Calculations on the Al_Ti defect in Sn3TiO8 (#71) with r2SCAN with HSE06 band edges (remark: further charges may be stable) yield a number of unpaired electrons in the 0 charge state of 1 and a number of unpaired electrons in the -1 charge state of 0.00.
Calculations on O on P's site in BeSnAsP (I212121) with r2SCAN with HSE06 band edges (remark: further charges may be stable) yield a number of unpaired electrons in the +1 charge state of 0.00, a number of unpaired electrons in the -1 charge state of 0.00 and a number of unpaired electrons in the -2 charge state of 1.
With r2SCAN with HSE06 band edges, we obtain for Mg on Cu's site in Cu3NbSe2S2 (Cmm2) (site 4c at 0.25 0.25 0.48) (remark: further charges may be stable) a number of unpaired electrons in the +1 charge state of 0.00 and a number of unpaired electrons in the 0 charge state of 1.
With r2SCAN with HSE06 band edges, we obtain for N on O's site in Ga3AlO6 (P-1) (site 2i at 0.45 0.35 0.94) (remark: further charges may be stable) a number of unpaired electrons in the 0 charge state of 1 and a number of unpaired electrons in the -1 charge state of 0.00.
With r2SCAN+rVV10 with HSE06 band edges, we obtain for the S_Se defect in In2Se2S (#12) (Wyckoff position 4i (0.1, 0, 0.81)) (remark: The perfect crystal gains by a distortion that a defect or a carrier set off in another calculation, so it is probably unstable at 0 K, and these numbers are for the undistorted form) a number of unpaired electrons in the +1 charge state of 1 and a number of unpaired electrons in the 0 charge state of 0.00.
Calculations on the Te_Cd defect in Cd3TeS2 (#43) (on the 16b lattice site at 0.02, 0.08, 0.51) with r2SCAN+rVV10 with HSE06 band edges yield a number of unpaired electrons in the +2 charge state of 0.00, a number of unpaired electrons in the +1 charge state of 1, a number of unpaired electrons in the 0 charge state of 0.00 and a number of unpaired electrons in the -1 charge state of 1.
With r2SCAN+rVV10 with HSE06 band edges, we obtain for the Vac_Ge defect in GeNb2Te4 (#14) (remark: further charges may be stable) a number of unpaired electrons in the -1 charge state of 1.
With r2SCAN with HSE06 band edges, we obtain for B on N's site in wurtzite AlN (P63mc) a number of unpaired electrons in the +4 charge state of 0.00, a number of unpaired electrons in the +3 charge state of 1, a number of unpaired electrons in the +2 charge state of 0.00, a number of unpaired electrons in the +1 charge state of 3, a number of unpaired electrons in the 0 charge state of 2 and a number of unpaired electrons in the -1 charge state of 1.